Computed values

At the r2SCAN meta-GGA level, the (100) pyrite-type nickel diphosphide surface (top layer P, then Ni) shows a mean in-plane tensile surface stress of -2.8 N/m.
At the r2SCAN+rVV10 level, the (001) Mg2AuGaSe4 surface [I-42m] (top layer a half-occupied layer of Mg, then 2 Se) shows a specific surface energy of 0.6 J/m2.
According to r2SCAN meta-GGA, the (100) Tm2MgGe2 surface [P4/mbm] (top layer a half-occupied layer of Mg, then Ge) has a mean in-plane tensile surface stress of 0.8 N/m.
At the HSE06 hybrid DFT level, the (100) MnTiSb2O8 surface [Cmmm] (top layer 2 O, then MnTiSb2O4, from the bulk band edges) shows an ionization potential of 7.0 eV.
According to r2SCAN+rVV10 with HSE06 band edges, V on Mg's site in Ag2MgSiTe4 [I-42m] (remark: further charges may be stable) has an unpaired-spin count for q = +1 of 2 and an unpaired-spin count for q = 0 of 3.
According to r2SCAN with HSE06 band edges, Dy on Sr's site in Sr2Al2O5 [Ima2] (in the growth that favours it most) has an energy of formation for net charge +1 with the electron chemical potential at the VBM of -3.53 eV.
At the r2SCAN+rVV10 with HSE06 band edges level, antisite antimony on the tellurium sublattice (Sb_Te) in AgIn2SbTe2 [Cmc21] shows a (0/1-) level relative to the valence band maximum of 0.07 eV and a (0/1-) level's depth below the conduction band minimum of 0.40 eV.
According to r2SCAN with HSE06 band edges, the tin vacancy (V_Sn) in LiNbO3-type zinc tin trioxide has a (1+/0) level relative to the valence band maximum of 1.63 eV, a (1+/0) level's depth below the conduction band minimum of 1.51 eV, a (3-/4-) level relative to the valence band maximum of 2.45 eV and a (3-/4-) level's depth below the conduction band minimum of 0.69 eV.
According to r2SCAN+rVV10, AlSb2Te2BrCl4 [C2/c] has an out-of-plane distance between a layer's outermost nuclei of 13.81 Å, a layer-to-layer distance in the crystal of 10.47 Å and a shortest interlayer contact distance d_min of 3.51 Å.
At the HSE06 hybrid DFT level, AuBr [P42/ncm] shows a calculated electronic band gap of a single layer of 3.01 eV.
According to r2SCAN+rVV10, ZnS2O6F2 [P-3] has an exfoliation energy of 12.3 meV Å⁻², an exfoliation energy of 24 meV/atom, an ionisation energy I of the free-standing layer of 8.30 eV and an E_vac − E_CBM (monolayer) of 2.12 eV.
According to r2SCAN meta-GGA, the neutral nickel vacancy (V_Ni) in CaNi2Ge2 [I4/mmm] (Ni-rich) has an E_f (unrelaxed) of 1.16 eV and a total moment difference (final − initial) of 0.0 μ_B.